First-principles data

crystal & system & method & remark & out-of-plane IR intensity per cell [km/mol] \\
\hline
hydrogen-terminated silicon (100)-(2×1) with one hydrogen atom at each end of every dimer & band of the Si-B stretch of BH bonded to B and Si (mixed with the motion of the slab's own bonds; one mode per cell) at the reacting site after the step Si-H* + B2H6 → Si-B2H5* + H2, 1.2 nm² cell & PBEsol & not checked against measurements; the product may have lower forms & 1.3 \\
clean (0001) surface of cobalt & band of the antisymmetric Mo-Cl stretch of Cl bonded to Co and Mo (one mode per cell) at the reacting site after the step MoCl5 → MoCl4* + Cl*, 0.8 nm² cell & r²SCAN+rVV10 & not checked against measurements; the product may have lower forms & 0.0 \\